First-principles data

compound & symmetry & functional & result \\
\hline
BiNiIn2S6 & P21/m & r2SCAN+rVV10 & effective mass of electrons in the layer plane 0.77 mₑ; electron effective mass for density of states calculations 3.1 mₑ; effective DOS Nc (T = 300 K) 1.4e+20 cm⁻³; splitting between the lowest CB and the next like-spin CB 0.01 eV; mh* 1.8 mₑ; in-plane hole effective mass 1.4 mₑ \\
monoclinic C6H12CaMnO12 & C2/c, No. 15 & r2SCAN+U+rVV10 & effective mass of electrons in the layer plane 1.9 mₑ; electron effective mass for density of states calculations 1.3 mₑ; effective DOS Nc (T = 300 K) 3.9e+19 cm⁻³; splitting between the lowest CB and the next like-spin CB 0.00 eV; E_CBM(opposite spin) − E_CBM 0.03 eV; mh* 22 mₑ \\
monoclinic UCuCl6 & Cm, No. 8 & r2SCAN+rVV10 & effective mass of electrons in the layer plane 25 mₑ; electron effective mass for density of states calculations 17 mₑ; effective DOS Nc (T = 300 K) 1.8e+21 cm⁻³; splitting between the lowest CB and the next like-spin CB 0.11 eV; mh* 44 mₑ; in-plane hole effective mass 45 mₑ \\
Mn5SnBr12 & C2/m & r2SCAN+U+rVV10 & effective mass of electrons in the layer plane 1.1 mₑ; electron effective mass for density of states calculations 3.5 mₑ; effective DOS Nc (T = 300 K) 1.6e+20 cm⁻³; splitting between the lowest CB and the next like-spin CB 0.00 eV; E_CBM(opposite spin) − E_CBM 0.35 eV; mh* 3.8 mₑ \\
monoclinic PbSrBr4 & P2/m, No. 10 & r2SCAN+rVV10 & effective mass of electrons in the layer plane 0.56 mₑ; electron effective mass for density of states calculations 2.0 mₑ; effective DOS Nc (T = 300 K) 7e+19 cm⁻³; energy separation to the next conduction band 0.79 eV; mh* 1.4 mₑ; in-plane hole effective mass 1.2 mₑ \\
monoclinic MgGeBr4 & C2/m, No. 12 & r2SCAN+rVV10 & effective mass of electrons in the layer plane 0.36 mₑ; electron effective mass for density of states calculations 0.67 mₑ; effective DOS Nc (T = 300 K) 1.4e+19 cm⁻³; energy separation to the next conduction band 0.86 eV; mh* 0.97 mₑ; in-plane hole effective mass 0.84 mₑ \\
monoclinic HgTeI & C2/m, No. 12 & r2SCAN+rVV10 & effective mass of electrons in the layer plane 0.19 mₑ; electron effective mass for density of states calculations 0.31 mₑ; effective DOS Nc (T = 300 K) 4.4e+18 cm⁻³; energy separation to the next conduction band 0.63 eV; mh* 0.45 mₑ; in-plane hole effective mass 0.34 mₑ \\
monoclinic tin(II) methylphosphonate & P21/c, No. 14 & r2SCAN+rVV10 & effective mass of electrons in the layer plane 0.82 mₑ; electron effective mass for density of states calculations 0.96 mₑ; effective DOS Nc (T = 300 K) 2.4e+19 cm⁻³; energy separation to the next conduction band 0.02 eV; mh* 3.6 mₑ; in-plane hole effective mass 2.7 mₑ \\
monoclinic NH4V3O8 & P21/m, No. 11 & r2SCAN+rVV10 & effective mass of electrons in the layer plane 2.1 mₑ; electron effective mass for density of states calculations 4.6 mₑ; effective DOS Nc (T = 300 K) 2.5e+20 cm⁻³; energy separation to the next conduction band 0.33 eV; mh* 8.6 mₑ; in-plane hole effective mass 6.2 mₑ \\
V2I3Br & C2/m & r2SCAN+U+rVV10 & effective mass of electrons in the layer plane 2.0 mₑ; electron effective mass for density of states calculations 5.4 mₑ; effective DOS Nc (T = 300 K) 3.2e+20 cm⁻³; splitting between the lowest CB and the next like-spin CB 0.00 eV; mh* 9.6 mₑ; in-plane hole effective mass 7.8 mₑ \\
monoclinic lutetium thiophosphate & P21/c, No. 14 & r2SCAN+rVV10 & effective mass of electrons in the layer plane 0.87 mₑ; electron effective mass for density of states calculations 1.0 mₑ; effective DOS Nc (T = 300 K) 2.6e+19 cm⁻³; energy separation to the next conduction band 0.19 eV; mh* 1.6 mₑ; in-plane hole effective mass 1.2 mₑ \\
monoclinic Mn5SrCl12 & C2/m, No. 12 & r2SCAN+U+rVV10 & effective mass of electrons in the layer plane 1.4 mₑ; electron effective mass for density of states calculations 4.5 mₑ; effective DOS Nc (T = 300 K) 2.4e+20 cm⁻³; splitting between the lowest CB and the next like-spin CB 0.01 eV; E_CBM(opposite spin) − E_CBM 0.21 eV; mh* 8.2 mₑ \\